* zincblende gallium monoarsenide (space group F-43m, cubic), B-vacancy pair (BGa–VGa), charge -1, spin 1, about Cs symmetry, nucleus: As with 1 B at 2.12 Å and 2 Ga at 2.50 Å, with the most spin: HSE06 (remark: the isotropic part lacks core polarization; in a test radical the isotropic part was over 25% off the all-electron value) principal HFCC A(⁷⁵As), smallest in magnitude 95.9 MHz, intermediate-magnitude principal value of the ⁷⁵As hyperfine tensor 103 MHz, arsenic-75 hyperfine tensor eigenvalue with the largest absolute value 303 MHz